Calculated properties

Compound & Symmetry & Case & Functional & Remark & Result \\
\hline
single Au adatom at a close-packed step of fcc Co(100) & - & - & transition-state theory on r²SCAN+rVV10 with RPBE's prefactor & this method missed its lab check on barriers & interlayer mass-transport rate per path, hopping mechanism, downward, at 25 °C 970 s⁻¹; interlayer mass-transport rate per path, hopping mechanism, downward, at 100 °C 67000 s⁻¹; interlayer mass-transport rate per path, hopping mechanism, downward, at 250 °C 8.3e+06 s⁻¹; interlayer mass-transport rate per path, hopping mechanism, downward, at 400 °C 1.2e+08 s⁻¹ \\
Ti & P63/mmc & Na on Ti's site & RPBE on r²SCAN geometries & not checked against measurements & Na defect formation energy (reference: elemental bulk Na) 2.35 eV \\
hafnon (HfSiO4) & - & N_O-Ti_Hf associate, charge 0, spin 1/2, about Cs symmetry, nucleus: O with 1 Si at 1.64 Å, 1 Ti at 2.02 Å and 1 Hf at 2.30 Å, 2.91 Å from the atom with the most spin, mean of 2 alike & r²SCAN on HSE06 geometries & in a test radical the isotropic part was over 25% off the all-electron value & isotropic ¹⁷O hyperfine constant A_iso -4.68 MHz; uniaxial hyperfine constant b of the oxygen-17 nucleus (A∥ = a + 2b) -2.97 MHz \\
monoclinic HfO2 & P21/c & Ca on Hf's site next to Sn on Hf's site, charge -1, spin 1/2, about C1 symmetry, nucleus: O with 1 Sn at 2.00 Å, 1 Hf at 2.09 Å, 1 O at 2.16 Å and 1 Ca at 2.44 Å, with the most spin & r²SCAN on HSE06 geometries & this charge is never the stable one; the sign means little, as η is near 1 & ¹⁷O nuclear quadrupole coupling e²Qq/h 7.03 MHz \\
the reaction Cu(acac)2(g) + 2 AlH3(N(CH3)3)(g) → Cu(s) + 2 AlH2(acac)(g) + 2 N(CH3)3(g) + H2(g) & - & acac: acetylacetonate & RPBE//rev-vdW-DF2 & this method missed its lab check, putting depositions too far uphill & electronic energy of reaction -3.46 eV; reaction free energy at 200 °C with each gas at 1 bar -4.88 eV; reaction free energy at 300 °C with each gas at 1 bar -5.15 eV; reaction free energy at 400 °C with each gas at 1 bar -5.42 eV \\
4H-SiC & P63mc & C on Si's site next to Sc on Si's site, 4H polytype, charge -1, C1 symmetry, local vibrational mode: the 4th highest of 5, mostly of atoms other than the defect's C, in a phonon gap & r2SCAN meta-GGA & its lab check passed, but had no case like this & ν_harm 666 cm^-1; harmonic frequency with one ¹²C atom 1.60 Å from the defect's C replaced by ¹³C 654 cm^-1 \\
Ru(acac)3* ⟶ Ru(CH3C(O)CHC(CH2)O)(acac)2* + H* over Ru(0001) at a precoverage of 15.7 Zn nm⁻² & - & 1.59 nm² cell, acac: acetylacetonate & harmonic transition-state theory on r²SCAN+rVV10//rev-vdW-DF2 & the same calculation in rev-vdW-DF2 missed its lab check on clean surfaces' barriers; may be too fast, as any rise to the separated fragments isn't counted & log10 of the rate constant of the forward reaction in s⁻¹ at 200 °C 1.7; log10 of the rate constant of the forward reaction in s⁻¹ at 300 °C 3.5; log10 of the rate constant of the forward reaction in s⁻¹ at 400 °C 4.8; log10 of the reactive sticking coefficient at 300 °C -9.9 \\
reaction Ti(N(CH3)2)2Cl2* → Ti(N(CH3)2)2Cl* + Cl* on Al-terminated Al3Ti(110) precovered with 2.9 CH3CH(CH2)CH3 per nm² & - & periodic surface cell of 1.4 square nanometres & RPBE//rev-vdW-DF2 & the layer rearranges into a higher form than its reference, and a lower one may exist; the barrier may be too high, as the path starts above the reactants' lowest state; the search may have missed a lower arrangement of the layer; the reactant is unbound in this method, so this means little & forward activation barrier from the adsorbed reactant 0.33 eV \\
aqueous conversion of [Ni(HO2)(H2O)5]²⁺ (octahedral, quartet, ligand bound by 1 O, protonated at O) to [Ni(HO2)(H2O)5]²⁺ (octahedral, doublet, ligand bound by 1 O, protonated at O) & - & ligand, in any protonation state: peroxide & ωB97M-V/SMD//B3LYP-D4 with 12 explicit outer waters and a learned potential's vibrations & not checked against measurements; unsure by about 10 kJ/mol; a ligand is largely a radical, so the oxidation state is only formal & standard ΔG at 25 °C 19.0 kJ/mol \\
Mo on Al sites at the coincidence-matched bcc Ta(110)/NiAl(110) interface & - & Γ = 1/0.70 atoms/nm², 2:3 interface supercell, twisted by 0°, Ta lattice strained 0.1% and 0.1% & RPBE & the same calculation in r2SCAN missed its lab check; an idealized interface, with no sites tried inside the Ta; the conductor would break within itself first & free-surface minus interface segregation energy per solute atom (Rice-Wang, negative = embrittling), with the solute on the Ta fracture surface 1.69 eV \\
AlN & - & Li_Al-O_N associate, charge 0, spin 1/2, about Cs symmetry, nucleus: Al with 4 N at 1.87 to 1.91 Å, 1.89 Å from the atom with the most spin, mean of 2 alike & r²SCAN on HSE06 geometries & the isotropic part lacks core polarization & isotropic hyperfine parameter a for ²⁷Al -25.1 MHz; b(²⁷Al) = (A∥ − A_iso)/2 0.68 MHz \\
ZnTe & - & H_i center, total spin moment of 0 μB in the +1 charge state and 1 μB in the 0 charge state & HISS & one charge is never the lowest (negative U); this method missed its lab check & E(+/0) - E_VBM 1.79 eV; E_CBM - E(+/0) 0.83 eV \\
Lu2Ni2Al & Immm & - & r²SCAN with spin–orbit coupling + Boltzmann transport & the same calculation in r2SCAN missed its lab check & phonon-limited electrical resistivity along a at 295 K 10.7 uOhm cm; phonon-limited electrical resistivity along b at 295 K 46.2 uOhm cm; phonon-limited electrical resistivity along c at 295 K 23.3 uOhm cm; ρph,avg at 295 K (average over directions) 19.0 uOhm cm \\
one S atom on free-standing monolayer h-BN with a four-atom hole (one B and its three neighbours) & - & - & RPBE-D3(0) on r²SCAN+rVV10 geometries & r2SCAN+rVV10 missed the one such barrier measured; bonds of the sheet break open; partly strain, at r2SCAN+rVV10's lattice constant & relative energy ΔE at the permeation TS (vs. free atom) -4.33 eV; transition-state energy for passing through, relative to an adatom on the pristine sheet -3.61 eV \\
monoclinic ZrO2 & P21/c & S on O's site, charge +3, spin 1/2, on the O site with 3 Zr at a mean 2.09 Å, about C1 symmetry, nucleus: O with 1 S at 1.64 Å and 3 Zr at 2.25 to 2.38 Å, 1.64 Å from the atom with the most spin & PBEsol on HSE06 geometries & this charge is never the stable one & isotropic ¹⁷O hyperfine constant A_iso -9.92 MHz; uniaxial hyperfine constant b of the oxygen-17 nucleus (A∥ = a + 2b) -17.5 MHz; ¹⁷O nuclear quadrupole coupling e²Qq/h -7.27 MHz; net spin within the atom's Voronoi cell 0.102 electrons \\
cluster of 3 Pd atoms on adsorbate-free Si(100) in the p(2×2) buckled-dimer reconstruction & - & lowest total energy among the structures sampled, no cluster-surface reaction & DFT (PBEsol) & the same calculation in r2SCAN+rVV10 missed its lab check; an atom lies within the surface; includes the cost of raising sunken adatoms to the surface; the intact adatom is only metastable; rests on an intact structure that is metastable against reacting with the surface; the flat form isn't level & cluster binding energy per atom vs. separated adatoms on the surface (positive = bound) -0.09 eV; single-atom removal energy, referenced to an isolated adatom on the surface -0.20 eV \\